DFT results

compound; space group; case; functional; remark; result
NaCuZrTe3; Pnma; (001) surface, 16.3 Å film; r2SCAN; -; calculated bandgap 0.4 eV
B-type Sc2O3; -; Pd on the Sc site (site 3 of 3), 1 in 12; TM; -; "net spin magnetic moment per cell 1 μB; largest atomic spin magnetic moment 0.570 μB"
Na2TaVSe4; P-6m2; (11-20) surface, 8.6 Å film; r²SCAN+D3(BJ)-ATM; -; net magnetic moment μ 0.3 μB/atom
triclinic Sb6S2Se2Te5; #2; neutral Se on the Sb site (next to 1 S), 30-atom cell, from the pure elements; HSE06+D3(BJ); doubtful: it includes the strain energy of another functional's geometry; ΔEf 1.1 eV
rhombohedral Sn2Se3; #166; neutral Se vacancy (3-fold site), 35-atom cell, Sn-rich; LDA; doubtful: it includes the strain energy of another functional's geometry; ΔEf 0.4 eV
orthorhombic Bi2SnO5; #36; -; PBEsol; -; calculated bandgap 1.6 eV
(001) monoclinic MnFe3Ni2 surface; #12; 5.2 Å film; PBEsol+DMFT; -; calculated bandgap 0.0 eV
(100) tetragonal Na3CoO2 surface; #136; 13.9 Å film; HISS; -; electron affinity (EA) 1.5 eV
rhombohedral LaGaO3; #167; Cd on the La site, 1 in 8; r²SCAN+rVV10; -; largest atomic spin magnetic moment 0.070 μB
h-W2N3; -; F on the N site (3-fold site), 1 in 24; r²SCAN+D3(BJ)+SOC; -; average DOS within approximately ±0.4 eV of the Fermi level 0.308 states/eV per atom
tetragonal HgSnAs2; #122; neutral He interstitial, 32-atom cell, from the pure elements; mBEEF; doubtful: it includes the strain energy of another functional's geometry; ΔEf 0.6 eV
monoclinic Cu2CdSnSSe3; #8; -; LDA; -; calculated bandgap 0.0 eV
(100) orthorhombic ZrAsS surface; #71; 7.2 Å film; r²SCAN+SOC; -; average DOS within approximately ±0.2 eV of the Fermi level 0.242 states/eV per atom
monoclinic Co5NiAl6; #10; -; r2SCAN; -; V/N 11 Å3/atom
YSc3Ge8; C222; -; HSE06; -; V/N 20 Å3/atom
Sc3SiSe2; C2/c; (010) surface, 5.7 Å film; r²SCAN+SOC; -; electron work function 3.9 eV
monoclinic GaAl2Te3; #12; Cd on the Al site (next to 1 Al and 3 Te), 1 in 12; rVV10; doubtful; "net spin magnetic moment per cell 0.377 μB; largest atomic spin magnetic moment 0.060 μB"
Fe2Co3; R-3m; (0001) surface, 4.0 Å film; HSE06; -; calculated bandgap 0.0 eV
Pt2CuAl; Pmmm; -; WC; -; average DOS within approximately ±0.4 eV of the Fermi level 0.247 states/eV per atom
(010) orthorhombic La3SnSb2 surface; #71; 9.7 Å film; PET-MAD-S 1.6 (machine-learned potential); -; E_surf 0.5 J/m^2
(11-20) trigonal CoPdCuSn surface; #156; 5.8 Å film; r2SCAN; -; E_surf 0.2 J/m^2
monoclinic Ca2MnBr6; #12; -; rVV10; -; bulk modulus K 19 GPa
Ti2NbSb; P4/mmm; (110) surface, 4.9 Å film; PBEsol; -; E_surf 1.5 J/m^2
wurtzite-stannite Cu2HgGeS4; #31; Bi on the Ge site, 1 in 4; PET-OMAD-S (machine-learned potential); -; substitution energy E_sub 1.2 eV